Computed values

## low-density amorphous InGaZnO$_4$ (5.24 g/cm³), Ga atom (neighbours O at 1.83, 1.84 and 1.95 Å; H at 1.59 Å; nearest metal Ga at 3.04 Å; 1.59 Å from the defect) at an O vacancy holding two H (charge +2; as one H on metal and a hydroxyl; the missing O was bonded to 2 Ga and 1 Zn; nearest metals Ga at 1.8 Å, Zn at 2.0 Å, Ga at 2.7 Å, Zn at 3.1 Å and Zn at 3.6 Å)
r2SCAN results
remark: such values missed their lab check; a learned potential made the glass
nuclear quadrupole coupling constant C_Q of ⁷¹Ga: 19.8 MHz
electric field gradient asymmetry parameter: 0.73